Formula & Space group & Case & observed & Functional & Remark & E_vac − E_F [eV] \\
\hline
TaNbC(112̄0) & P3m1, #156 & 7.8 Å film & - & DFT (r2SCAN) & - & 3.45 \\
WC-type MoN & P-6m2 & (11-20) surface, 8.6 Å film & MoN (phase not stated): work function 5.33 eV (capacitor top electrode material) & PW91 & - & 4.36 \\
Hf₃Ge₂(100) & P4/mbm, #127 & 10.6 Å film & - & rVV10 & - & 4.12 \\
TiSe₂ & - & two-dimensional (2D) nanosheet & - & DFT-PBE & - & 5.35 \\
CrPI & R3m, #160 & two-dimensional (2D) nanosheet, 2 layers & - & DFT (LDA) & doubtful & 4.69 \\
PtPdNi2Si2 & P3m1 & (11-20) surface, 7.7 Å film & - & DFT (r2SCAN) & - & 4.85 \\
C49 TiSi2 & Cmcm & (001) surface, 8.9 Å film & TiSi2 (Fddd): work function 4 eV (approximate mid-value of reported values) & DFT-PBE & - & 4.29 \\
B20 RhSi(001) & P2₁3, #198 & 9.4 Å film & - & DFT (r2SCAN) & - & 4.56 \\
FeSi-type RuSi(001) & - & 7.1 Å film & - & DFT-PBE & - & 4.69 \\
C49 HfSi2 & Cmcm & (110) surface, 10.7 Å film & HfSi2 (Cmcm): work function 4.51 eV (298 K) & PW91 & - & 2.96 \\
PtTiSe₃Te & Cm, #8 & two-dimensional (2D) nanosheet, 1 layer & - & PBE+D3(BJ) & doubtful & 4.45 \\
FeCo & - & (001)-oriented film, about 8 Å thick ({110} on the underlying cubic axes), with Ru for the outermost Fe & - & DFT-PBEsol & - & 5.03 \\
Zn₂CaSi₂(100) & Imm2, #44 & 4.1 Å film & - & DFT-PBE & - & 3.88 \\
PdNiSi2 & P21 & (001) surface, 4.6 Å film & - & DFT (r2SCAN) & - & 4.79 \\
NiFe₂NO(110) & I4mm, #107 & 7.9 Å film & - & DFT-PBE & - & 4.40 \\
TaSiAs(100) & P4/nmm, #129 & 7.0 Å film & - & DFT-PBE & - & 4.30 \\